{"formula": "CaRh2", "sg": "P6_3/mmc, #194", "xc": "DFT (r2SCAN)", "small-sphere absorption in water over the 400–700 nm range [μm²/μm³]": 15, "small-sphere absorption in water over the 700–1350 nm range [μm²/μm³]": 4.2}
{"formula": "CaY2Ni4Al2", "sg": "C2/m", "xc": "DFT (r2SCAN)", "small-sphere absorption in water over the 400–700 nm range [μm²/μm³]": 20, "small-sphere absorption in water over the 700–1350 nm range [μm²/μm³]": 5.8}